{"formula": "La3Pt3Ni", "sg": "Imm2, #44", "xc": "DFT-HSE06", "remark": "doubtful: it includes the strain energy of another functional's geometry", "enthalpy of formation [eV atom⁻¹]": -1.0}
{"formula": "Ba3Sr3Ir3Al2Ga", "sg": "Cm, #8", "xc": "DFT-PBEsol", "enthalpy of formation [eV atom⁻¹]": -0.4}
{"formula": "RhNiCu2", "sg": "R-3m, #166", "xc": "DFT-HSE06", "remark": "doubtful: it includes the strain energy of another functional's geometry", "enthalpy of formation [eV atom⁻¹]": 0.0}
{"formula": "Y4CoNi2Ga", "sg": "Pmm2, #25", "xc": "PET-OMat-S (machine-learned potential)", "enthalpy of formation [eV atom⁻¹]": -0.4}
{"formula": "Pd3In2Sb", "sg": "Cmcm, #63", "xc": "PET-OMat-S (machine-learned potential)", "enthalpy of formation [eV atom⁻¹]": -0.5}
{"formula": "Mo2S2SeTe", "sg": "Pm, #6", "xc": "DFT (LDA)", "remark": "doubtful: it includes the strain energy of another functional's geometry", "enthalpy of formation [eV atom⁻¹]": -0.8}
{"formula": "Sn3SbBi3", "sg": "P-1", "xc": "DFT-HSE06", "enthalpy of formation [eV atom⁻¹]": 0.1}
{"formula": "Ba2Ru2AsP", "sg": "Imma, #74", "xc": "rVV10", "remark": "doubtful: it includes the strain energy of another functional's geometry", "enthalpy of formation [eV atom⁻¹]": -0.7}
{"formula": "Ta3WSe8", "sg": "Cm, #8", "case": "2D sheet, layer count 1", "xc": "rVV10", "enthalpy of formation [eV atom⁻¹]": -0.6}
{"formula": "Ga2SeS", "sg": "R3m", "case": "sheet, 1 layer", "xc": "DFT (LDA)", "enthalpy of formation [eV atom⁻¹]": -0.6}
{"formula": "In2GaTe3", "sg": "C2/m", "xc": "AM05", "remark": "doubtful: it includes the strain energy of another functional's geometry", "enthalpy of formation [eV atom⁻¹]": -0.2}
{"formula": "BaPt4Si4", "sg": "I4/m, #87", "xc": "optPBE-vdW", "remark": "doubtful: it includes the strain energy of another functional's geometry", "enthalpy of formation [eV atom⁻¹]": -0.8}
{"formula": "Sr4SiGeO8", "sg": "F222, #22", "xc": "DFT-HSE06", "enthalpy of formation [eV atom⁻¹]": -2.9}
{"formula": "Co3NiPt4Se16", "sg": "P1", "xc": "rVV10", "enthalpy of formation [eV atom⁻¹]": -0.3}
{"formula": "ZnAl2O4", "sg": "Cmcm, #63", "xc": "DFT-r2SCAN", "enthalpy of formation [eV atom⁻¹]": -2.8, "experimental value": "ZnAl2O4 (gahnite, Fd-3m): formation enthalpy = -493.6 kcal/mol (298 K)"}
{"formula": "V3Ir5", "sg": "Amm2, #38", "xc": "DFT-PBEsol", "enthalpy of formation [eV atom⁻¹]": -0.5}
{"formula": "AlGaSe3", "sg": "Cc", "xc": "DFT-r2SCAN", "enthalpy of formation [eV atom⁻¹]": -0.8}
{"formula": "Ta2Sn", "sg": "I4/mmm", "xc": "TM", "remark": "doubtful: it includes the strain energy of another functional's geometry", "enthalpy of formation [eV atom⁻¹]": -0.1}
{"formula": "CaPt3PdB", "sg": "P6/mmm, #191", "xc": "PET-OMat-S (machine-learned potential)", "enthalpy of formation [eV atom⁻¹]": -0.7}
{"formula": "TiNbSb", "sg": "P4/nmm, #129", "xc": "PET-OMat-S (machine-learned potential)", "enthalpy of formation [eV atom⁻¹]": -0.3}
{"formula": "Ba2PtAl", "sg": "R3m, #160", "xc": "DFT-HSE06", "remark": "doubtful: it includes the strain energy of another functional's geometry", "enthalpy of formation [eV atom⁻¹]": -0.7}
{"formula": "HfPtS4", "sg": "C2/m, #12", "xc": "MS-B86bl", "remark": "doubtful: it includes the strain energy of another functional's geometry", "enthalpy of formation [eV atom⁻¹]": -0.9}
{"formula": "AgAu3Al4S2Te6", "sg": "P1, #1", "xc": "PET-OMAD-S+D3(BJ) (machine-learned potential)", "enthalpy of formation [eV atom⁻¹]": -0.2}
{"formula": "Fr2TeS2", "sg": "Cmc21", "xc": "DFT-r2SCAN", "enthalpy of formation [eV atom⁻¹]": -1.0}
{"formula": "Ti2Ni3", "sg": "Cmcm, #63", "xc": "DFT (LDA)", "remark": "doubtful: it includes the strain energy of another functional's geometry", "enthalpy of formation [eV atom⁻¹]": -0.5}
{"formula": "Rb2CrCl4", "sg": "I4/mmm, #139", "xc": "TM", "remark": "doubtful: it includes the strain energy of another functional's geometry", "enthalpy of formation [eV atom⁻¹]": -1.7}
{"formula": "LaPtGe3", "sg": "I4mm, #107", "xc": "DFT-r2SCAN", "enthalpy of formation [eV atom⁻¹]": -0.8}
{"formula": "Pd2CuAl", "sg": "I4/mmm, #139", "xc": "DFT-r2SCAN", "enthalpy of formation [eV atom⁻¹]": -0.6}
{"formula": "InGa3As4", "sg": "Pm-3m", "xc": "MS-B86bl", "enthalpy of formation [eV atom⁻¹]": 0.0}
{"formula": "Sr4CaO5", "sg": "I4/m", "xc": "DFT-r2SCAN", "enthalpy of formation [eV atom⁻¹]": -3.0}
{"formula": "Al2O3", "sg": "P21/c", "xc": "mBEEF", "remark": "doubtful: it includes the strain energy of another functional's geometry", "enthalpy of formation [eV atom⁻¹]": -3.3, "experimental value": "Al2O3 (α-corundum, R-3c): formation enthalpy = -1675.3 kJ/mol (298 K)"}
{"formula": "LuCoH3", "sg": "Cmcm, #63", "xc": "DFT-HSE06", "remark": "doubtful: it includes the strain energy of another functional's geometry", "enthalpy of formation [eV atom⁻¹]": -0.5}